Simulation summary

4H-germanium, strained +3.38% in shear between [1-100] and [0001] | GFN1-xTB (tight binding) | energy relative to the unstrained cell 2.394 meV/atom | shear stress 0.938 GPa
Al3InCd2O8 in Cm, monoclinic, ε_biax = +3% in the (001) plane | MACE-MPA-0 (machine-learned potential) | energy relative to the unstrained cell 14.09 meV/atom | mean in-plane stress, positive in tension 6.247 GPa
Pb2WMoO8 in I-4, +1.5% biaxial strain in the (100) plane | DFT (PBE) | energy relative to the unstrained cell 1.322 meV/atom | mean in-plane stress, positive in tension 1.058 GPa
cadmium metastannate in C2/m, monoclinic, ε_biax = -3.6% in the (001) plane | DFT (PBEsol) | energy relative to the unstrained cell 12.88 meV/atom | mean in-plane stress, positive in tension -3.553 GPa
AlBN2 in P3m1, -3% biaxial strain in the (0001) plane | DFT (PBE) | energy relative to the unstrained cell 29.12 meV/atom | mean in-plane stress, positive in tension -19.55 GPa
NbTaO5 in Pmc21, orthorhombic, uniaxially strained by -4.5% along [100] | DFT (PBEsol) (remark: doubtful) | energy relative to the unstrained cell 24.69 meV/atom
PdPtMg2 in Fm-3m, cubic, +1% strain along [111], no Poisson relaxation | SevenNet-l3i5 (machine-learned potential) | energy relative to the unstrained cell 0.792 meV/atom | uniaxial stress, positive in tension 1.543 GPa
GaIn3SbAs3 in Pm, monoclinic, ε_biax = -0.75% in the (001) plane | PET-OMat-S (machine-learned potential) | energy relative to the unstrained cell 0.971 meV/atom | mean in-plane stress, positive in tension -0.699 GPa
Ga4CdMgO8 in F-43m, cubic, ε_biax = -2% in the (001) plane | GFN1-xTB (tight binding) | energy relative to the unstrained cell 2.558 meV/atom | mean in-plane stress, positive in tension -1.825 GPa
ordered MoS1.5Se0.5 in P3m1, trigonal, uniaxially strained by +2.4% along [1-100] | PET-MAD-S 1.6+D3(BJ) (machine-learned potential) | energy relative to the unstrained cell 6.308 meV/atom | uniaxial stress, positive in tension 4.498 GPa
cubic sodium selenoantimonate, ε_biax = +1.2% in the (001) plane | DFT (PBEsol) | energy relative to the unstrained cell 0.866 meV/atom | mean in-plane stress, positive in tension 0.433 GPa
ordered W0.5Mo0.5S2 in P-6m2, hexagonal, ε_biax = -1.5% in the (0001) plane | GFN1-xTB (tight binding) (remark: doubtful: it relaxed to a cell whose proportions differ from the given one's by over 8%) | energy relative to the unstrained cell 5.366 meV/atom | mean in-plane stress, positive in tension -3.394 GPa
ZnMg2O3 in P-3m1, trigonal, uniaxially strained by -3.6% along [0001] | RPBE+D4 | energy relative to the unstrained cell 11.13 meV/atom | uniaxial stress, positive in tension -10.14 GPa
GaInPSb in P3m1, trigonal, ε_biax = +1.6% in the (0001) plane | PET-OMAD-S (machine-learned potential) | energy relative to the unstrained cell 3.889 meV/atom | mean in-plane stress, positive in tension 1.410 GPa
B2 YRh in Pm-3m, -1.5% uniaxial strain along [001] | PET-OMAD-S (machine-learned potential) | energy relative to the unstrained cell 0.962 meV/atom | uniaxial stress, positive in tension -1.083 GPa
In4SbP3 in P-43m, +4.5% biaxial strain in the (001) plane | DFT (PBEsol) | energy relative to the unstrained cell 24.57 meV/atom | mean in-plane stress, positive in tension 3.065 GPa
RuTiO3 in R3c, rhombohedral, +2% strain along [0001], no Poisson relaxation | DFT (PBEsol) | energy relative to the unstrained cell 4.787 meV/atom | uniaxial stress, positive in tension 7.885 GPa
AgYLiP2 in Pmmm, orthorhombic, uniaxially strained by -2% along [010] | PET-MAD-S 1.6 (machine-learned potential) (remark: doubtful: it relaxed to a cell whose proportions differ from the given one's by over 8%) | energy relative to the unstrained cell 2.871 meV/atom | uniaxial stress, positive in tension -2.564 GPa
monoclinic zirconia in P21/c, monoclinic, ε_biax = +1.5% in the (001) plane | rigid-ion Morse (force field) | energy relative to the unstrained cell 8.742 meV/atom | mean in-plane stress, positive in tension 7.842 GPa
In7PAs6 in R3, -1.5% biaxial strain in the (11-20) plane | DFT (PBEsol) | energy relative to the unstrained cell 4.066 meV/atom | mean in-plane stress, positive in tension -1.604 GPa
ZrTi2CrC4 in C2/m, -1% biaxial strain in the (001) plane | PET-OMat-S (machine-learned potential) | energy relative to the unstrained cell 3.237 meV/atom | mean in-plane stress, positive in tension -4.995 GPa
LuAP in R3c, rhombohedral, ε_biax = +1.6% in the (0001) plane | PET-MAD-S 1.6 (machine-learned potential) | energy relative to the unstrained cell 7.699 meV/atom | mean in-plane stress, positive in tension 7.587 GPa
CrPdO2 in C2/m, monoclinic, ε_biax = +1.5% in the (001) plane | PET-OMat-S (machine-learned potential) | energy relative to the unstrained cell 4.138 meV/atom | mean in-plane stress, positive in tension 3.694 GPa
ordered Hf0.75Zr0.25O2 in P1, triclinic, strained +0.75% in shear between [010] and [001] | DFT (PBEsol) | energy relative to the unstrained cell 0.199 meV/atom | shear stress 0.755 GPa
HgCd2Mg2Se5 in P3m1, trigonal, ε_biax = +3% in the (11-20) plane | DFT (PBE) | energy relative to the unstrained cell 10.40 meV/atom | mean in-plane stress, positive in tension 2.007 GPa
Ag2CuSn in Pmm2, +3% biaxial strain in the (010) plane, other dimensions held | PET-OMAD-S (machine-learned potential) | energy relative to the unstrained cell 19.07 meV/atom | mean in-plane stress, positive in tension 5.500 GPa
Co9TiTa2 in P-3m1, trigonal, uniaxially strained by +2.4% along [0001] | EAM (force field) | energy relative to the unstrained cell 5.776 meV/atom | uniaxial stress, positive in tension 6.201 GPa
ordered Si0.5Sn0.5 in R-3m, rhombohedral, +2% biaxial strain in (11-20), no Poisson relaxation | PET-OMat-S (machine-learned potential) | energy relative to the unstrained cell 8.742 meV/atom | mean in-plane stress, positive in tension 2.371 GPa
Sn5Se2Te3 in R-3m, +2.4% uniaxial strain along [0001], other dimensions held | DFT-LDA | energy relative to the unstrained cell 3.779 meV/atom | uniaxial stress, positive in tension 1.699 GPa
InTaO4 in Cmmm, +1% biaxial strain in the (100) plane | DFT (PBE) | energy relative to the unstrained cell 2.800 meV/atom | mean in-plane stress, positive in tension 3.771 GPa
alpha-bismuth selenide, ε_biax = -1% in the (0001) plane | optB88-vdW | energy relative to the unstrained cell 1.529 meV/atom | mean in-plane stress, positive in tension -0.827 GPa
GaAlPSb in P3m1, +2% biaxial strain in the (0001) plane | PBE+D3(BJ) | energy relative to the unstrained cell 7.909 meV/atom | mean in-plane stress, positive in tension 2.517 GPa